First-principles data

β-Li3TaO4 [C2/c], Se substituting for O (site 4 of 4), 1 in 16
functional: DFT (PBEsol)
ΔE_sub: 4.91 eV

Pt₃CaB [P6̄m2, #187], Ga_B defect, 1 in 6
functional: r2SCAN meta-GGA
ΔE_sub: -0.14 eV

SnAu₉Ca₂ [C2/m, #12], Pd_Au defect (6-fold site), 1 in 27
functional: r2SCAN meta-GGA
ΔE_sub: -0.35 eV

Al₆IrLa [P4/mmm, #123], Zr_La defect, 1 in 4
functional: r2SCAN meta-GGA
ΔE_sub: 1.67 eV

Nb₄O₅ [P4₂/nmc, #137], Fe_Nb defect, 1 in 16
functional: DFT (PBEsol)
remark: doubtful
ΔE_sub: 2.79 eV

Al₃MoSc₂ [R3̄m, #166], Hf_Sc defect, 1 in 16
functional: HSE06 hybrid DFT
remark: doubtful: it includes the strain energy of another functional's geometry
ΔE_sub: 0.06 eV

CuAu-ordered copper indium disulfide [P4̄m2, #115], P_S defect, 1 in 16
functional: DFT-LDA
remark: doubtful: it includes the strain energy of another functional's geometry
ΔE_sub: 1.37 eV

CuNiCo₄ [P6̄, #174], Mn_Cu defect, 1 in 6
functional: DFT (PBEsol)
ΔE_sub: -0.05 eV